First-principles data

HSE06 predicts that the Au_Ag defect (11-fold site) in hexagonal YAg6Al4 [#187] (1 of 18 replaced) has an energy of substitution of -0.73 eV.
MACE-MPA-0 (machine-learned potential) predicts that the Sb_S defect (site 2 of 3) in monoclinic PtTa2S6 [#12] (1 of 18 replaced) (remark: doubtful: it includes the strain energy of another functional's geometry) has an energy of substitution of 1.20 eV.
OFR2 gives the (001) surface of Ti5In6 [Immm] (19.8 Å film) a work function Φ of 3.90 eV.
LDA predicts that a monoclinic Pb5CdS6(0 1 0) slab [#12] (film 12.3 angstroms in thickness) (remark: doubtful: it includes the strain energy of another functional's geometry) has a specific surface energy of 0.50 J m-2.
HSE06 gives the Ru_Sb defect in chalcostibite copper antimony disulfide [#62] (1 of 8 replaced) a theoretical largest energy gap near the Fermi level of 0.789 eV and a theoretical HOMO-LUMO gap of 0.000 eV. As measured, CuSbS2 (Pnma) has an optical gap of 1.5 eV (surface oxidised to antimony oxide, optical measurements).
PBEsol+DMFT gives Ba3Mn2WO9 [P-3m1] a maximum long-time d-shell magnetic moment in the paramagnetic phase of 3.926 μ_B and a largest instantaneous d-electron local moment of 4.054 μ_B.
PBEsol predicts that a rhombohedral Ir3RhCo4(11-20) slab [#160] (film 6.6 angstroms in thickness) has a net magnetic moment μ of 0.89 μ_B/atom.
HISS predicts that a tetragonal RaFAt(1 0 0) slab [#129] (film 9.6 angstroms in thickness) has a theoretical smallest direct gap of 3.912 eV.
r2SCAN+SOC gives an orthorhombic MgIrP(1 0 0) slab [#62] (film 12.7 angstroms in thickness) a work function Φ of 4.50 eV.
MACE-MPA-0 (machine-learned potential) predicts that the Al_P (q = 0) defect (site 7 of 8) in rhombohedral ordered Ga0.375Al0.625P [#160] (48-atom supercell, elemental reference states) has a formation enthalpy of 2.78 eV.
CAM-B3LYP gives the Co_Zn defect in zinc aluminate spinel [#227] (1 of 4 replaced) a theoretical largest energy gap near the Fermi level of 8.565 eV, a theoretical HOMO-LUMO gap of 8.565 eV, a net μ_spin per cell of 3 μ_B and a maximum local spin moment of 2.682 μ_B.
MS1 gives a rhombohedral CsO3Br(11-20) slab [#160] (film 6.4 angstroms in thickness) an EA of 1.22 eV.
vdW-DF2 predicts that the Ba_Cs defect in tetragonal Cs2PdF4 [#123] (1 of 8 replaced) (remark: doubtful: it includes the strain energy of another functional's geometry) has an energy of substitution of -2.62 eV.
HSE06 predicts that a rhombohedral Ag7Cu2(10-11) slab [#148] (film 8.3 angstroms in thickness) has a density of states N(E) averaged over approximately EF ± 0.2 eV of 0.236 states/eV per atom.
PBEsol gives hexagonal Ti6CuAlGa [#174] a ΔHf of -0.24 eV atom⁻¹.
r2SCAN predicts that the V_N (q = 0) defect in orthorhombic Sc2InN [#63] (supercell size: 32 atoms) has an average displacement of first-nearest-neighbor atoms away from the defect site of 0.089 Å and a maximum change in position of a host atom of 0.133 Å.
BEEF-vdW predicts that tetragonal BaNbAs [#129] has a density of states N(E) averaged over approximately EF ± 0.4 eV of 0.470 states/eV per atom.
HSE06 gives monoclinic InGa7P7As [#8] a lattice parameter a of 7.838 Å, a unit cell dimension b of 15.69 Å and a unit-cell edge length c of 5.544 Å.
r2SCAN+D3(BJ) predicts that the V_Sc (q = 0) defect (site 3 of 6) in orthorhombic YSc6GaN8 [#25] (supercell size: 32 atoms) (remark: doubtful: the moment doesn't fit the electron count, so bands are partly filled on this k-mesh) has a net μ_spin per cell of 2.664 μ_B and a maximum local spin moment of 0.418 μ_B.
HISS gives the (111) surface of Cs2NpBr6 [Fm-3m] (19.0 Å film) (remark: doubtful) a theoretical band gap Eg of 4.04 eV.
r2SCAN gives the La_Ca defect in trigonal CaIn2Ge2 [#164] (1 of 6 replaced) an energy of substitution of -0.46 eV.
vdW-DF3-opt2 predicts that a film, in (100) orientation, of Pd2Au6Al (≈14-Å-thick layer with the outermost Au substituted by Pt, indices in the ordered crystal's lattice basis) has a density of states N(E) averaged over approximately EF ± 0.2 eV of 0.406 states/eV per atom.
SevenNet-l3i5 (machine-learned potential) gives a hexagonal GdPtP(11-20) slab [#187] (film 6.2 angstroms in thickness) a specific surface energy of 1.26 J m-2.
r2SCAN gives hexagonal In2AlN3 [#186] a lattice parameter a of 3.389 Å and a unit-cell edge length c of 16.68 Å.